formula & space group & case & functional & remark & result \\
\hline
La2NiPtO6 & #12 & spin spiral, turn angle 120° & DFT-HSE06 & doubtful: the k-mesh, or the interpolation on it, may be too coarse & relative energy E_rel (ferromagnetic start = 0) -7.481 meV per Ni atom \\
CsLaS2 & #166 & - & TASK & - & effective mass of electrons 0.73 m_e \\
NiAuPd3Al & #187 & - & DFT-r2SCAN & doubtful & average DOS within approximately ±0.2 eV of the Fermi level 0.430 states/eV per atom \\
UVC2 & #62 & uniaxially strained by +0.75% along [001] & PET-OMat-S (machine-learned potential) & - & volume 12.0 Å3/atom \\
PbCu3InS4 & Ama2 & - & AM05 & - & effective mass of electrons 0.43 m_e \\
Ta6ZnAu & #123 & - & PET-OMAD-S (machine-learned potential) & - & ΔE_f -0.03 eV per atom \\
Sr2NaO2I & #166 & - & DFT-PBEsol & - & hole eff. mass (directional harmonic avg.) 0.562 m_e; Hill-averaged shear modulus G_H 10.56 GPa; modulus of elasticity (Hill average) 29.39 GPa; elastic tensor component C11 79.89 GPa; elastic tensor component C12 33.04 GPa \\
NiMo7 & #123 & - & MACE-MPA-0 (machine-learned potential) & - & volume 15.2 Å3/atom \\
Sc2Ag2Cu2CdIn & #115 & - & DFT-PBEsol & doubtful & transverse acoustic velocity v_T in polycrystalline form 2.097 km s⁻¹; elastic-constant Debye temperature T_D 272.1 K \\
GaAlAs2 & P-4m2 & - & DFT-r2SCAN & - & hole eff. mass (directional harmonic avg.) 0.197 m_e \\
ordered AlAs0.25Sb0.75 & #25 & - & PBE0 & doubtful: it includes the strain energy of another functional's geometry & energy relative to the ordered I-42m structure 4.254 meV per atom \\
Si2CGe & #26 & under biaxial strain of -1.5% in the (100) plane & AM05 & - & volume 14.8 Å3/atom \\
ZrPt2Se6 & C2/m & +1.2% biaxial strain in the (001) plane & HSE06+D3 & - & calculated lowest direct bandgap 1.203 eV; hole eff. mass (directional harmonic avg.) 0.467 m_e \\
Sc5As4S & #139 & - & DFT-HSE06 & - & average DOS within approximately ±0.2 eV of the Fermi level 0.184 states/eV per atom \\
ordered LaSb0.8As0.2 & #71 & - & DFT-PBEsol & - & volume 32.5 Å3/atom \\
K2CdSi & #63 & - & DFT-HSE06 & - & calculated lowest direct bandgap 0.827 eV \\
V3As2 & #83 & under biaxial strain of -4.5% in the (110) plane & TM & - & net spin moment 0.16 Bohr magnetons per atom \\
CaMoF6 & #225 & - & DFT (LDA) & - & net spin moment 0.25 Bohr magnetons per atom \\
KHSe & Cc & - & DFT-PBEsol & - & total (electronic + ionic) dielectric constant 4.9 \\
MnFeCoNi & #160 & - & PET-OMat-S (machine-learned potential) & without LO-TO splitting & highest optical phonon frequency at Γ 285 cm^-1 \\
Cs2AuBi & #63 & under biaxial strain of -3% in the (100) plane & DFT-HSE06 & - & longest Bi–neighbour distance in the first coordination sphere 2.734 Å; out-of-plane strain ε_⊥ for the (100) orientation 1.731 % \\
PtPdSe3S & #2 & 42% unlike-species pairs, P-1 ordering & PBEsol+DMFT & - & largest paramagnetic-state d-shell local moment at long times 0.025 μB; largest instantaneous d-shell magnetic moment 0.986 μB \\
LiAgCrO4 & #82 & - & SG4 & - & volume 14.5 Å3/atom \\
MgZnSn2As4 & Fmm2 & - & SevenNet-0 (machine-learned potential) & - & volume 27.5 Å3/atom \\
Pt2B & #58 & at a pressure of 8 GPa & mBEEF & - & average DOS within approximately ±0.2 eV of the Fermi level 0.242 states/eV per atom \\
Au3Cu7 & C2/m & - & EAM (force field) & - & bulk modulus B_0 110 GPa \\
α-MoB2 & - & under biaxial strain of +3% in the (11-20) plane & WC & - & average DOS within approximately ±0.2 eV of the Fermi level 0.526 states/eV per atom; ⟨v_F⟩ 6.071 10⁵ m/s; strain energy E_s 29.27 meV per atom; direction-averaged in-plane stress σ_ip (positive for tension) 17.26 GPa \\
ordered In0.5Al0.5Sb & #160 & - & DFT-r2SCAN & without LO-TO splitting & highest optical phonon frequency at Γ 311 cm^-1 \\
Ca3PbH2 & #63 & - & DFT-r2SCAN & - & ΔE_f -0.73 eV per atom \\
Zn2Ti2SnO8 & #12 & - & DFT-HSE06 & - & ρ 5.190 g/cc; average nearest-neighbor distance ⟨d_NN⟩ 1.931 Å; unit-cell parameter a 10.37 Å; unit-cell edge length b 6.073 Å; c-axis lattice parameter 5.216 Å; β (conventional cell) 112.8 degrees \\
MnCo3 & #166 & - & DFT-PBEsol & - & volume 10.0 Å3/atom \\
C18H12AgS12 & P-1 & - & HSE06+D3(BJ) & - & average DOS within approximately ±0.4 eV of the Fermi level 0.108 states/eV per atom \\